Relaxed structures from a DFT study of Ga at the coincidence interface of Cu(111) with Al-terminated α-Al2O3(0001)

They can include metastable forms and reference structures, such as a clean host or a free molecule. Learned potentials proposed many of the starting structures, and made any amorphous part.

A periodic cell (Al32Cu94GaO48), relaxed in r2SCAN with the first 29 atoms held:
175
Lattice="8.8491 2.1896 0 -6.3208 6.5688 0 0 0 25.072" pbc="T T T"
O 0.329 1.472 20.946
O -5.209 5.547 20.946
O 1.09 8.306 20.946
O -2.054 2.278 20.986
O 4.766 2.576 20.965
O 2.378 3.343 20.965
O -0.176 3.919 20.971
O -2.837 4.761 20.971
O 4.236 5.027 20.965
O 1.584 5.838 20.986
O -0.777 6.645 20.971
O -3.319 7.209 20.986
Al 1.89 1.812 21.514
Al 6.335 2.918 21.514
Al -1.263 5.108 21.515
Al 3.155 6.215 21.514
Cu -2.489 2.88 23.58
Cu 0.013 2.957 23.582
Cu -3.765 5.079 23.582
Cu 1.279 5.161 23.58
Cu -2.58 7.284 23.58
Cu -0.038 7.289 23.582
Cu 2.517 2.939 23.73
Cu 5.046 2.898 23.73
Cu 3.817 5.109 23.73
Cu 1.235 0.764 23.788
Cu 7.571 2.875 23.788
Cu 2.574 7.307 23.788
Cu -1.263 5.108 23.91
Cu -1.255 2.214 0.647
Cu -3.781 6.544 0.649
Cu 1.232 6.567 0.646
Cu 1.244 2.207 0.689
Cu 3.774 2.182 0.661
Cu 6.311 2.166 0.689
Cu 8.846 2.189 0.73
Cu -2.561 4.341 0.685
Cu 0.043 4.371 0.688
Cu 2.527 4.394 0.661
Cu 5.066 4.368 0.662
Cu -1.285 6.611 0.686
Cu 3.813 6.573 0.691
Cu -0.011 1.463 2.744
Cu 2.513 1.45 2.72
Cu 5.039 1.466 2.743
Cu -1.27 3.65 2.724
Cu 1.267 3.647 2.747
Cu 3.783 3.646 2.721
Cu 6.32 3.644 2.718
Cu -5.06 5.833 2.746
Cu -2.536 5.829 2.724
Cu -0.015 5.836 2.724
Cu 2.516 5.844 2.717
Cu 5.042 5.824 2.745
Cu 1.249 8.021 2.743
Cu 1.248 0.725 4.803
Cu -2.539 2.912 4.788
Cu -0.018 2.916 4.793
Cu 2.515 2.917 4.799
Cu 5.037 2.917 4.793
Cu 7.568 2.917 4.801
Cu -3.808 5.107 4.796
Cu -1.279 5.105 4.793
Cu 1.249 5.112 4.791
Cu 3.774 5.103 4.793
Cu -2.55 7.292 4.789
Cu -0.017 7.292 4.792
Cu 2.508 7.295 4.803
Cu 6.296 2.182 6.849
Cu -2.552 4.378 6.844
Cu -0.023 4.371 6.846
Cu -1.285 6.563 6.848
Cu -1.289 2.182 6.874
Cu 1.241 2.188 6.855
Cu 3.758 2.18 6.862
Cu 8.823 2.187 6.867
Cu 2.512 4.391 6.86
Cu 5.042 4.364 6.851
Cu -3.819 6.568 6.877
Cu 1.238 6.564 6.878
Cu 3.766 6.567 6.852
Cu -0.015 1.449 8.925
Cu 5.009 1.452 8.891
Cu 3.764 3.639 8.902
Cu -1.321 3.652 8.906
Cu 1.267 3.672 8.883
Cu -5.106 5.838 8.922
Cu -2.537 5.849 8.912
Cu -0.031 5.796 8.922
Cu 5.032 5.799 8.87
Cu 1.233 8.038 8.928
Cu 2.479 1.453 8.976
Cu 6.307 3.626 8.956
Cu 2.498 5.864 8.972
Cu 0.035 2.992 10.824
Cu -3.827 5.012 10.815
Cu -0.101 7.297 10.862
Cu 2.474 2.946 10.999
Cu 5.017 2.872 10.963
Cu 3.785 5.104 10.962
Cu 1.213 0.706 11.111
Cu -2.568 2.888 11.076
Cu 7.593 2.928 11.076
Cu -1.337 5.083 11.052
Cu 1.245 5.123 11.123
Cu -2.578 7.293 11.09
Cu 2.488 7.34 11.1
Cu -0.865 2.439 12.83
Cu -3.799 6.023 12.842
Cu 3.808 3.66 12.854
Ga 0.719 6.857 12.944
Al 0.063 0.067 13.595
Al 4.367 1.113 13.598
Al 1.294 4.262 13.595
Al 5.674 5.485 13.62
O 0.753 2.819 14.339
O 5.201 3.97 14.348
O -4.229 4.484 14.306
O 0.248 5.532 14.303
O 2.04 7.279 14.298
O -0.336 7.955 14.26
O -1.064 1.144 14.369
O 3.36 2.284 14.371
O -1.623 3.611 14.354
O 2.8 4.709 14.352
O -2.362 6.169 14.359
O -4.757 6.905 14.401
Al 1.897 1.833 15.327
Al 6.311 2.908 15.284
Al -1.26 5.101 15.285
Al 3.177 6.203 15.277
Al -0.635 2.546 15.627
Al 3.793 3.653 15.632
Al -3.781 5.84 15.631
Al 0.638 6.925 15.695
O 7.304 1.894 16.533
O 4.951 2.562 16.527
O -0.273 4.093 16.53
O 6.712 4.271 16.547
O -2.634 4.767 16.545
O 4.149 5.186 16.539
O 1.794 5.857 16.535
O -0.869 6.467 16.536
O 3.548 7.561 16.528
O 2.881 0.801 16.564
O 0.519 1.49 16.561
O 2.295 3.188 16.557
Al -3.156 3.281 17.463
Al 1.266 4.374 17.47
Al -6.314 6.569 17.461
Al -1.898 7.662 17.471
Al 1.899 1.824 17.921
Al 6.32 2.922 17.908
Al -1.265 5.103 17.91
Al 3.169 6.2 17.906
O 2.117 7.391 18.748
O -0.975 1.035 18.756
O 3.455 2.131 18.769
O 0.852 3.018 18.762
O -1.774 3.606 18.763
O 5.276 4.111 18.762
O -4.128 4.322 18.755
O 2.65 4.706 18.764
O 0.291 5.414 18.759
O -2.3 6.3 18.766
O -4.931 6.889 18.759
O -0.508 7.985 18.751
Al -0.635 2.553 19.808
Al 3.793 3.649 19.817
Al -3.788 5.84 19.808
Al 0.636 6.93 19.806
Al 4.433 1.1 20.045
Al 1.266 4.37 20.044
Al 5.681 5.476 20.042
Al -6.32 6.567 20.029

A periodic cell (Al32Cu94GaO48), relaxed in r2SCAN with the first 29 atoms held:
175
Lattice="8.8491 2.1896 0 -6.3208 6.5688 0 0 0 25.072" pbc="T T T"
O 0.329 1.472 20.946
O -5.209 5.547 20.946
O 1.09 8.306 20.946
O -2.054 2.278 20.986
O 4.766 2.576 20.965
O 2.378 3.343 20.965
O -0.176 3.919 20.971
O -2.837 4.761 20.971
O 4.236 5.027 20.965
O 1.584 5.838 20.986
O -0.777 6.645 20.971
O -3.319 7.209 20.986
Al 1.89 1.812 21.514
Al 6.335 2.918 21.514
Al -1.263 5.108 21.515
Al 3.155 6.215 21.514
Cu -2.489 2.88 23.58
Cu 0.013 2.957 23.582
Cu -3.765 5.079 23.582
Cu 1.279 5.161 23.58
Cu -2.58 7.284 23.58
Cu -0.038 7.289 23.582
Cu 2.517 2.939 23.73
Cu 5.046 2.898 23.73
Cu 3.817 5.109 23.73
Cu 1.235 0.764 23.788
Cu 7.571 2.875 23.788
Cu 2.574 7.307 23.788
Cu -1.263 5.108 23.91
Cu -1.249 2.211 0.649
Cu -3.776 6.54 0.648
Cu 1.236 6.564 0.649
Cu 1.249 2.203 0.689
Cu 3.778 2.18 0.661
Cu 6.315 2.162 0.688
Cu -2.557 4.337 0.686
Cu 0.047 4.368 0.686
Cu 2.531 4.391 0.662
Cu 5.07 4.365 0.662
Cu -1.281 6.609 0.687
Cu 3.816 6.571 0.689
Cu 2.529 8.754 0.731
Cu 2.521 1.443 2.717
Cu -0.001 1.456 2.747
Cu 5.048 1.46 2.744
Cu -1.261 3.645 2.724
Cu 1.275 3.641 2.744
Cu 3.791 3.64 2.722
Cu 6.328 3.638 2.717
Cu -5.053 5.826 2.747
Cu -2.528 5.823 2.724
Cu -0.008 5.831 2.725
Cu 2.524 5.838 2.717
Cu 5.05 5.819 2.744
Cu 1.257 8.016 2.746
Cu 1.262 0.715 4.806
Cu -2.526 2.903 4.786
Cu -0.007 2.908 4.797
Cu 2.525 2.906 4.792
Cu 5.052 2.908 4.792
Cu 7.581 2.909 4.806
Cu -3.795 5.098 4.798
Cu -1.269 5.096 4.797
Cu 1.26 5.104 4.786
Cu 3.787 5.096 4.791
Cu -2.539 7.281 4.786
Cu -0.005 7.283 4.798
Cu 2.521 7.286 4.806
Cu 3.77 2.17 6.845
Cu -2.538 4.365 6.848
Cu -0.008 4.362 6.847
Cu 2.525 4.378 6.847
Cu 5.06 4.353 6.846
Cu -1.272 6.554 6.848
Cu -1.276 2.173 6.881
Cu 1.254 2.174 6.857
Cu 6.314 2.173 6.858
Cu -3.8 6.557 6.883
Cu 1.258 6.551 6.881
Cu 3.785 6.555 6.857
Cu 2.521 8.742 6.872
Cu -0.006 1.43 8.93
Cu 5.007 1.452 8.878
Cu -1.298 3.646 8.914
Cu 3.783 3.629 8.878
Cu 1.287 3.66 8.879
Cu -5.075 5.82 8.933
Cu -2.513 5.832 8.918
Cu -0.013 5.789 8.915
Cu 5.056 5.78 8.879
Cu 1.259 8.017 8.933
Cu 2.497 1.445 8.974
Cu 6.318 3.61 8.976
Cu 2.531 5.836 8.971
Cu 0.063 2.973 10.826
Cu -3.772 4.985 10.837
Cu -0.114 7.296 10.832
Cu 2.498 2.945 10.989
Cu 5.016 2.852 10.986
Cu 3.832 5.08 10.979
Cu 1.223 0.702 11.091
Cu -2.512 2.876 11.088
Cu 7.597 2.872 11.094
Cu -1.276 5.082 11.081
Cu 1.256 5.122 11.089
Cu -2.567 7.262 11.084
Cu 2.531 7.307 11.085
Cu -0.816 2.401 12.833
Cu -3.828 6.057 12.835
Cu 0.848 6.846 12.833
Ga 3.792 3.644 12.947
Al -3.114 3.372 13.595
Al 1.164 4.368 13.598
Al -1.838 7.575 13.594
Al 2.53 8.755 13.614
O 3.408 2.262 14.285
O 0.772 2.848 14.314
O 5.184 4.004 14.285
O -4.235 4.471 14.314
O 2.788 4.671 14.286
O -0.327 7.997 14.314
O -1.06 1.156 14.374
O -1.597 3.616 14.378
O 0.194 5.561 14.378
O -2.386 6.14 14.377
O -4.785 6.904 14.373
O 2.055 7.256 14.372
Al 1.895 1.831 15.282
Al 6.314 2.91 15.282
Al -1.264 5.106 15.328
Al 3.17 6.198 15.282
Al -0.63 2.55 15.629
Al -3.794 5.836 15.629
Al 0.633 6.933 15.629
Al 3.793 3.647 15.69
O 2.886 0.816 16.531
O 0.526 1.487 16.546
O 7.297 1.897 16.546
O 4.944 2.571 16.527
O 2.286 3.188 16.527
O 6.698 4.276 16.531
O 4.149 5.182 16.527
O 1.796 5.848 16.531
O 3.557 7.557 16.546
O -0.282 4.079 16.56
O -2.643 4.771 16.56
O -0.864 6.47 16.56
Al -3.155 3.284 17.469
Al 1.261 4.38 17.469
Al -1.896 7.656 17.469
Al 2.529 8.756 17.454
Al 1.894 1.819 17.907
Al 6.327 2.917 17.907
Al -1.263 5.107 17.923
Al 3.16 6.207 17.908
O -0.972 1.041 18.753
O 3.451 2.132 18.757
O 0.857 3.017 18.758
O -1.776 3.607 18.769
O 5.278 4.109 18.757
O -4.133 4.317 18.758
O 2.652 4.703 18.757
O 0.293 5.414 18.769
O -2.307 6.302 18.769
O -4.931 6.889 18.753
O 2.113 7.393 18.753
O -0.513 7.989 18.758
Al -0.633 2.553 19.808
Al 3.793 3.648 19.815
Al -3.791 5.839 19.808
Al 0.634 6.931 19.808
Al 4.432 1.1 20.044
Al 1.267 4.37 20.044
Al 5.681 5.475 20.044
Al -6.32 6.568 20.027

A periodic cell (Al32Cu94GaO48), relaxed in r2SCAN with the first 29 atoms held:
175
Lattice="8.8491 2.1896 0 -6.3208 6.5688 0 0 0 25.072" pbc="T T T"
O 0.329 1.472 20.946
O -5.209 5.547 20.946
O 1.09 8.306 20.946
O -2.054 2.278 20.986
O 4.766 2.576 20.965
O 2.378 3.343 20.965
O -0.176 3.919 20.971
O -2.837 4.761 20.971
O 4.236 5.027 20.965
O 1.584 5.838 20.986
O -0.777 6.645 20.971
O -3.319 7.209 20.986
Al 1.89 1.812 21.514
Al 6.335 2.918 21.514
Al -1.263 5.108 21.515
Al 3.155 6.215 21.514
Cu -2.489 2.88 23.58
Cu 0.013 2.957 23.582
Cu -3.765 5.079 23.582
Cu 1.279 5.161 23.58
Cu -2.58 7.284 23.58
Cu -0.038 7.289 23.582
Cu 2.517 2.939 23.73
Cu 5.046 2.898 23.73
Cu 3.817 5.109 23.73
Cu 1.235 0.764 23.788
Cu 7.571 2.875 23.788
Cu 2.574 7.307 23.788
Cu -1.263 5.108 23.91
Cu -1.249 2.212 0.644
Cu -3.775 6.541 0.644
Cu 1.237 6.565 0.646
Cu 1.249 2.205 0.686
Cu 3.779 2.18 0.658
Cu 6.315 2.163 0.686
Cu -2.557 4.338 0.682
Cu 0.049 4.37 0.682
Cu 2.533 4.393 0.658
Cu 5.072 4.366 0.659
Cu -6.319 6.566 0.728
Cu -1.28 6.609 0.684
Cu 3.817 6.572 0.685
Cu 2.523 1.445 2.712
Cu 0 1.459 2.74
Cu 5.049 1.462 2.74
Cu -1.259 3.648 2.716
Cu 1.278 3.645 2.738
Cu 3.794 3.642 2.714
Cu 6.33 3.64 2.713
Cu -5.052 5.829 2.741
Cu -2.527 5.825 2.719
Cu -0.006 5.833 2.72
Cu 2.526 5.84 2.713
Cu 5.052 5.821 2.739
Cu 1.26 8.019 2.741
Cu 1.264 0.719 4.797
Cu -2.522 2.908 4.777
Cu -0.002 2.913 4.785
Cu 2.53 2.909 4.783
Cu 5.055 2.912 4.786
Cu 7.585 2.914 4.799
Cu -3.793 5.101 4.79
Cu -1.266 5.101 4.787
Cu 1.263 5.109 4.782
Cu 3.791 5.097 4.784
Cu -2.537 7.285 4.782
Cu -0.001 7.287 4.789
Cu 2.524 7.288 4.8
Cu 1.258 2.178 6.845
Cu 3.777 2.174 6.84
Cu 6.32 2.176 6.848
Cu -2.534 4.37 6.838
Cu -0.005 4.367 6.835
Cu 2.532 4.38 6.838
Cu 5.068 4.358 6.839
Cu -1.267 6.558 6.84
Cu 3.789 6.554 6.847
Cu -1.268 2.179 6.867
Cu -3.799 6.556 6.872
Cu 1.261 6.555 6.877
Cu 2.525 8.743 6.861
Cu -0.003 1.429 8.912
Cu 2.505 1.439 8.946
Cu 5.024 1.455 8.873
Cu 3.795 3.64 8.872
Cu -1.294 3.652 8.904
Cu 1.284 3.668 8.863
Cu -5.075 5.82 8.924
Cu -2.509 5.839 8.908
Cu -0.011 5.792 8.908
Cu 5.064 5.792 8.871
Cu 1.265 8.025 8.928
Cu 6.335 3.62 8.954
Cu 2.533 5.846 8.96
Cu 0.046 2.968 10.821
Cu -3.774 5.003 10.827
Cu -0.094 7.295 10.827
Ga 2.493 2.916 11.017
Cu 5.054 2.869 10.965
Cu 3.836 5.103 10.967
Cu 1.231 0.681 11.096
Cu -2.518 2.88 11.074
Cu 7.607 2.888 11.089
Cu -1.279 5.089 11.072
Cu 1.257 5.128 11.084
Cu -2.552 7.265 11.08
Cu 2.52 7.312 11.089
Cu -0.836 2.424 12.845
Cu 0.829 6.821 12.849
Cu 3.808 3.634 12.871
Cu -3.792 6.043 12.852
Al -3.172 3.303 13.638
Al -6.317 6.564 13.636
Al -1.869 7.656 13.648
Al 1.249 4.364 13.667
O 3.377 2.262 14.348
O 0.761 2.844 14.308
O 5.198 3.974 14.34
O -4.232 4.484 14.31
O 2.809 4.7 14.347
O -0.314 7.989 14.309
O -1.059 1.156 14.373
O -1.621 3.613 14.354
O 0.204 5.548 14.366
O -2.379 6.16 14.361
O -4.782 6.904 14.373
O 2.055 7.255 14.373
Al 1.894 1.834 15.294
Al 6.312 2.908 15.292
Al -1.267 5.104 15.304
Al 3.175 6.199 15.294
Al -0.635 2.55 15.629
Al 3.793 3.647 15.634
Al -3.792 5.841 15.632
Al 0.635 6.93 15.634
O 2.879 0.807 16.549
O 0.521 1.488 16.547
O 7.299 1.894 16.548
O 4.944 2.573 16.54
O 2.287 3.188 16.541
O -0.282 4.083 16.547
O 6.71 4.276 16.546
O -2.641 4.768 16.548
O 4.149 5.181 16.541
O 1.79 5.859 16.549
O -0.87 6.469 16.55
O 3.559 7.56 16.548
Al -3.158 3.281 17.464
Al 1.264 4.379 17.464
Al -6.32 6.567 17.455
Al -1.897 7.661 17.465
Al 1.897 1.824 17.906
Al 6.321 2.917 17.905
Al -1.264 5.108 17.911
Al 3.162 6.202 17.906
O -0.975 1.038 18.758
O 3.451 2.13 18.766
O 0.854 3.017 18.76
O -1.776 3.61 18.768
O 5.28 4.11 18.766
O -4.133 4.319 18.76
O 2.65 4.704 18.766
O 0.29 5.412 18.768
O -2.304 6.3 18.769
O -4.932 6.893 18.758
O 2.117 7.392 18.758
O -0.512 7.987 18.76
Al -0.634 2.553 19.801
Al 3.793 3.648 19.811
Al -3.79 5.84 19.802
Al 0.635 6.93 19.802
Al 4.432 1.1 20.04
Al 1.267 4.37 20.04
Al 5.681 5.476 20.04
Al -6.32 6.568 20.024

A periodic cell (Al32Cu94GaO48), relaxed in r2SCAN with the first 29 atoms held:
175
Lattice="8.8491 2.1896 0 -6.3208 6.5688 0 0 0 25.072" pbc="T T T"
O 0.329 1.472 20.946
O -5.209 5.547 20.946
O 1.09 8.306 20.946
O -2.054 2.278 20.986
O 4.766 2.576 20.965
O 2.378 3.343 20.965
O -0.176 3.919 20.971
O -2.837 4.761 20.971
O 4.236 5.027 20.965
O 1.584 5.838 20.986
O -0.777 6.645 20.971
O -3.319 7.209 20.986
Al 1.89 1.812 21.514
Al 6.335 2.918 21.514
Al -1.263 5.108 21.515
Al 3.155 6.215 21.514
Cu -2.489 2.88 23.58
Cu 0.013 2.957 23.582
Cu -3.765 5.079 23.582
Cu 1.279 5.161 23.58
Cu -2.58 7.284 23.58
Cu -0.038 7.289 23.582
Cu 2.517 2.939 23.73
Cu 5.046 2.898 23.73
Cu 3.817 5.109 23.73
Cu 1.235 0.764 23.788
Cu 7.571 2.875 23.788
Cu 2.574 7.307 23.788
Cu -1.263 5.108 23.91
Cu -1.25 2.215 0.643
Cu -3.776 6.544 0.644
Cu 1.237 6.567 0.645
Cu 1.249 2.207 0.686
Cu 3.778 2.183 0.659
Cu 6.314 2.165 0.687
Cu -2.559 4.342 0.682
Cu 0.048 4.371 0.682
Cu 2.532 4.395 0.657
Cu 5.071 4.368 0.658
Cu -6.32 6.568 0.727
Cu -1.28 6.612 0.683
Cu 3.817 6.574 0.685
Cu 2.521 1.449 2.713
Cu -0.003 1.463 2.737
Cu 5.047 1.466 2.742
Cu 1.276 3.649 2.737
Cu 3.792 3.647 2.715
Cu 6.328 3.645 2.713
Cu -1.262 3.652 2.716
Cu -5.053 5.833 2.738
Cu -2.527 5.831 2.718
Cu -0.007 5.838 2.719
Cu 2.525 5.844 2.713
Cu 5.05 5.825 2.739
Cu 1.258 8.021 2.74
Cu 1.26 0.725 4.792
Cu -2.526 2.914 4.78
Cu -0.007 2.919 4.78
Cu 2.528 2.916 4.783
Cu 5.053 2.918 4.789
Cu 7.58 2.919 4.796
Cu -3.796 5.108 4.785
Cu -1.268 5.107 4.784
Cu 1.263 5.113 4.782
Cu 3.788 5.102 4.788
Cu -2.539 7.292 4.785
Cu -0.003 7.292 4.789
Cu 2.522 7.294 4.796
Cu 1.255 2.186 6.834
Cu 3.773 2.184 6.846
Cu 6.316 2.183 6.849
Cu -2.538 4.38 6.835
Cu -0.007 4.374 6.83
Cu 2.528 4.385 6.846
Cu 5.063 4.364 6.847
Cu -1.27 6.565 6.841
Cu 3.787 6.563 6.843
Cu -1.272 2.187 6.863
Cu -3.807 6.566 6.867
Cu 1.259 6.564 6.871
Cu 2.519 8.751 6.856
Cu 0 1.438 8.906
Cu 2.501 1.447 8.947
Cu 5.017 1.467 8.876
Cu 3.787 3.646 8.889
Cu -1.306 3.667 8.899
Cu 1.28 3.668 8.865
Cu -5.085 5.827 8.916
Cu -0.01 5.811 8.904
Cu 5.057 5.801 8.872
Cu -2.519 5.855 8.902
Cu 1.262 8.035 8.927
Cu 6.331 3.627 8.958
Cu 2.529 5.851 8.953
Cu -3.785 5.015 10.82
Cu -0.096 7.321 10.827
Ga 0.047 2.986 10.851
Cu 2.514 2.946 10.967
Cu 5.034 2.884 10.967
Cu 3.818 5.105 10.966
Cu 1.242 0.68 11.081
Cu -2.545 2.89 11.093
Cu 7.598 2.879 11.104
Cu -1.303 5.144 11.064
Cu 1.274 5.14 11.089
Cu -2.562 7.307 11.074
Cu 2.516 7.315 11.086
Cu -3.781 6.058 12.843
Cu 0.817 6.831 12.85
Cu -0.82 2.415 12.864
Cu 3.798 3.648 12.863
Al 4.448 1.101 13.641
Al 5.667 5.488 13.647
Al 2.534 8.743 13.64
Al 1.269 4.362 13.658
O 3.373 2.268 14.348
O 0.758 2.848 14.306
O -4.233 4.489 14.312
O -0.315 7.987 14.306
O -1.056 1.151 14.377
O -1.625 3.608 14.354
O 5.202 3.97 14.351
O 2.818 4.703 14.354
O 0.21 5.541 14.358
O -2.375 6.166 14.353
O -4.78 6.906 14.369
O 2.054 7.249 14.376
Al 1.893 1.836 15.292
Al 6.313 2.904 15.296
Al -1.264 5.104 15.296
Al 3.178 6.199 15.3
Al -0.636 2.551 15.635
Al 3.796 3.647 15.634
Al -3.789 5.842 15.629
Al 0.636 6.926 15.632
O 2.879 0.807 16.547
O 0.522 1.487 16.546
O 7.3 1.891 16.548
O 4.945 2.571 16.543
O 2.288 3.188 16.541
O -0.281 4.084 16.545
O 6.712 4.274 16.55
O -2.639 4.767 16.545
O 4.15 5.18 16.546
O -0.869 6.468 16.545
O 3.561 7.562 16.548
O 1.792 5.859 16.551
Al -3.157 3.282 17.465
Al 1.265 4.378 17.465
Al -6.32 6.567 17.455
Al -1.896 7.659 17.464
Al 1.898 1.824 17.905
Al 6.321 2.917 17.907
Al -1.263 5.108 17.908
Al 3.163 6.201 17.909
O -0.975 1.038 18.758
O 3.451 2.13 18.766
O 0.854 3.017 18.759
O -1.775 3.61 18.767
O 5.28 4.11 18.767
O -4.131 4.32 18.761
O 2.651 4.703 18.767
O 0.29 5.412 18.768
O -2.304 6.3 18.767
O -4.931 6.893 18.758
O 2.118 7.392 18.759
O -0.511 7.986 18.76
Al -0.634 2.553 19.801
Al 3.794 3.648 19.811
Al -3.79 5.84 19.801
Al 0.635 6.93 19.802
Al 4.432 1.1 20.039
Al 1.266 4.369 20.04
Al 5.681 5.476 20.04
Al -6.32 6.568 20.024

A periodic cell (Al32Cu94GaO48), relaxed in r2SCAN with the first 29 atoms held:
175
Lattice="8.8491 2.1896 0 -6.3208 6.5688 0 0 0 25.072" pbc="T T T"
O 0.329 1.472 20.946
O -5.209 5.547 20.946
O 1.09 8.306 20.946
O -2.054 2.278 20.986
O 4.766 2.576 20.965
O 2.378 3.343 20.965
O -0.176 3.919 20.971
O -2.837 4.761 20.971
O 4.236 5.027 20.965
O 1.584 5.838 20.986
O -0.777 6.645 20.971
O -3.319 7.209 20.986
Al 1.89 1.812 21.514
Al 6.335 2.918 21.514
Al -1.263 5.108 21.515
Al 3.155 6.215 21.514
Cu -2.489 2.88 23.58
Cu 0.013 2.957 23.582
Cu -3.765 5.079 23.582
Cu 1.279 5.161 23.58
Cu -2.58 7.284 23.58
Cu -0.038 7.289 23.582
Cu 2.517 2.939 23.73
Cu 5.046 2.898 23.73
Cu 3.817 5.109 23.73
Cu 1.235 0.764 23.788
Cu 7.571 2.875 23.788
Cu 2.574 7.307 23.788
Cu -1.263 5.108 23.91
Cu -1.25 2.213 0.643
Cu -3.775 6.542 0.643
Cu 1.237 6.564 0.643
Cu 1.249 2.205 0.685
Cu 3.777 2.182 0.658
Cu 6.315 2.163 0.685
Cu -2.558 4.339 0.68
Cu 0.048 4.369 0.681
Cu 2.533 4.393 0.659
Cu 5.071 4.365 0.658
Cu -1.281 6.611 0.681
Cu 3.817 6.572 0.685
Cu 2.529 8.756 0.727
Cu 2.522 1.447 2.714
Cu -0.002 1.459 2.737
Cu 5.048 1.463 2.738
Cu -1.261 3.647 2.714
Cu 1.276 3.645 2.737
Cu 3.792 3.643 2.717
Cu 6.328 3.64 2.713
Cu -5.051 5.83 2.737
Cu -2.527 5.827 2.714
Cu -0.006 5.833 2.715
Cu 2.526 5.84 2.713
Cu 5.052 5.821 2.737
Cu 1.259 8.017 2.736
Cu 1.259 0.721 4.793
Cu -2.526 2.905 4.779
Cu -0.006 2.911 4.782
Cu 2.527 2.912 4.788
Cu 5.052 2.912 4.788
Cu 7.583 2.908 4.794
Cu -3.793 5.103 4.782
Cu -1.266 5.1 4.778
Cu 1.263 5.108 4.779
Cu 3.79 5.098 4.788
Cu -2.538 7.287 4.779
Cu -0.002 7.287 4.782
Cu 2.527 7.292 4.794
Cu 1.254 2.179 6.846
Cu 3.771 2.176 6.847
Cu 6.316 2.174 6.847
Cu -2.538 4.369 6.825
Cu -0.005 4.363 6.825
Cu 2.53 4.383 6.848
Cu 5.061 4.354 6.848
Cu -1.267 6.559 6.826
Cu 3.79 6.561 6.846
Cu -1.272 2.169 6.858
Cu -3.805 6.563 6.859
Cu 1.266 6.56 6.857
Cu 2.523 8.747 6.865
Cu -0.004 1.435 8.923
Cu 5.017 1.458 8.872
Cu -1.298 3.641 8.87
Cu 3.786 3.635 8.894
Cu 1.285 3.66 8.872
Cu -5.074 5.828 8.924
Cu -2.517 5.846 8.872
Cu 0.001 5.798 8.871
Cu 5.057 5.792 8.871
Cu 1.264 8.024 8.925
Cu 2.496 1.443 8.958
Cu 6.331 3.617 8.959
Cu 2.53 5.85 8.956
Cu 0.055 2.966 10.819
Cu -3.776 5.009 10.824
Cu -0.094 7.301 10.822
Cu 2.505 2.932 10.973
Cu 5.035 2.873 10.971
Cu 3.817 5.095 10.966
Cu 1.227 0.704 11.088
Cu -2.527 2.872 11.09
Cu 7.601 2.882 11.09
Ga -1.273 5.09 11.099
Cu 1.279 5.117 11.09
Cu -2.566 7.291 11.086
Cu 2.529 7.314 11.083
Cu -0.813 2.412 12.848
Cu -3.82 6.053 12.849
Cu 0.84 6.844 12.848
Cu 3.791 3.645 12.863
Al 2.53 8.755 13.641
Al 4.444 1.104 13.652
Al 1.266 4.354 13.653
Al 5.67 5.48 13.653
O 0.757 2.844 14.309
O -4.232 4.487 14.308
O -0.315 7.987 14.309
O -1.061 1.156 14.38
O 3.368 2.27 14.353
O -1.624 3.612 14.351
O 5.198 3.966 14.353
O 2.814 4.703 14.353
O 0.212 5.541 14.352
O -2.377 6.166 14.351
O -4.785 6.906 14.379
O 2.057 7.256 14.378
Al 1.891 1.836 15.298
Al 6.312 2.904 15.298
Al -1.263 5.106 15.294
Al 3.177 6.2 15.298
Al -0.637 2.552 15.631
Al 3.793 3.647 15.636
Al -3.789 5.843 15.631
Al 0.636 6.926 15.63
O 2.879 0.807 16.55
O 0.52 1.489 16.549
O 7.299 1.891 16.549
O 4.944 2.572 16.545
O 2.287 3.188 16.544
O -0.282 4.085 16.544
O 6.71 4.275 16.55
O -2.639 4.768 16.544
O 4.149 5.181 16.544
O 1.791 5.86 16.55
O -0.869 6.468 16.544
O 3.561 7.561 16.549
Al -3.157 3.283 17.465
Al 1.264 4.379 17.464
Al -6.32 6.567 17.455
Al -1.896 7.66 17.465
Al 1.897 1.824 17.908
Al 6.321 2.917 17.908
Al -1.263 5.107 17.907
Al 3.162 6.202 17.908
O -0.975 1.038 18.758
O 3.451 2.13 18.768
O 0.853 3.018 18.761
O -1.776 3.611 18.767
O 5.28 4.11 18.768
O -4.132 4.32 18.761
O 2.65 4.704 18.767
O 0.29 5.413 18.767
O -2.304 6.3 18.767
O -4.932 6.893 18.759
O 2.118 7.392 18.759
O -0.511 7.986 18.761
Al -0.634 2.554 19.801
Al 3.793 3.648 19.811
Al -3.79 5.84 19.801
Al 0.635 6.93 19.802
Al 4.432 1.099 20.04
Al 1.266 4.37 20.04
Al 5.681 5.476 20.04
Al -6.32 6.568 20.024
